tetragonal CCrFe2Sn (P4/mmm), biaxial ε_∥ = +2%, (001) plane / r2SCAN+SOC / magnetic moment: 0.98 μB/atom
MnNi6Ga (P4/mmm), -1.6% uniaxial strain along [001] / LAK / magnetic moment: 0.87 μB/atom
trigonal Se2Te4V3 (P3m1) / MS0 / magnetic moment: 0.34 μB/atom
tetragonal Ag4CoCu4 (I4/mmm) / DFT (PBEsol) (remark: not the ground state) / magnetic moment: 0.16 μB/atom
monoclinic Fe2Ni5Pt2 (C2/m) / r2SCAN-L / magnetic moment: 1.08 μB/atom
MnFe8Pt2Pd (Amm2), +2.25% shear strain between [001] and [010] / hybrid DFT (HSE06) (remark: not the ground state) / magnetic moment: 2.48 μB/atom
trigonal Cr2SbTe6 (P-31m) / PBEsol+SOC / magnetic moment: 0.52 μB/atom
tetragonal GdHS (P4/nmm), pressurized to 2 GPa / DFT (PBEsol) / magnetic moment: 2.34 μB/atom
CrMn2Pd (Fm-3m) / DFT (LDA) (remark: doubtful) / magnetic moment: 1.06 μB/atom
tetragonal GdVO4 (gadolinium vanadate) (I41/amd), uniaxial strain ∥ [110]: +1.5%, transverse dimensions constant / hybrid DFT (HSE06) / magnetic moment: 1.17 μB/atom
tetragonal Ge3Ru4V (I4/mmm) / PBEsol+SOC / magnetic moment: 0.10 μB/atom
cubic AlCrHfRu (F-43m), biaxial ε_∥ = +1.6%, (111) plane / WC (remark: doubtful: the k-mesh, or the interpolation on it, may be too coarse) / magnetic moment: 0.75 μB/atom
L21 Co2MnSi / WC / magnetic moment: 1.25 μB/atom [experiment: saturation moment per atom 1.23 μB (L2_1 Heusler)]
orthorhombic Cr2F7K (Cmmm), at the lattice parameters of KTi2F7 / hybrid DFT (HSE06) / magnetic moment: 0.60 μB/atom
Sc3Ru2Fe (P4/mmm), at 12 GPa / DFT (PBEsol) / magnetic moment: 0.15 μB/atom
Cs2NiRhS4 (P2/c) / DFT (r2SCAN) / magnetic moment: 0.12 μB/atom
Cr2S3 (R-3c) / DFT (r2SCAN) / magnetic moment: 0.00 μB/atom
trigonal C6CrSi4W (P3m1), biaxial ε_∥ = +1.6%, (0001) plane / DFT (PBEsol) / magnetic moment: 0.16 μB/atom
Fe6Mn5Ni (Immm) / DFT (PBEsol) (remark: doubtful) / magnetic moment: 0.15 μB/atom
tetragonal AlGd2NSm (P4/mmm) / hybrid DFT (HSE06) / magnetic moment: 3.95 μB/atom
trigonal CoPt (P-3m1) / DFT (PBEsol) / magnetic moment: 1.04 μB/atom [experiment: CoPt (tetragonal, P4/mmm): saturation moment per atom 1.18 μB (low temperature)]
cubic Co7Ir (Fm-3m) / DFT (r2SCAN) / magnetic moment: 1.77 μB/atom
tetragonal NRu2Zr (P4/nmm) / hybrid DFT (HSE06) / magnetic moment: 0.32 μB/atom
Co4Ag3Al (Cm) / TM / magnetic moment: 0.77 μB/atom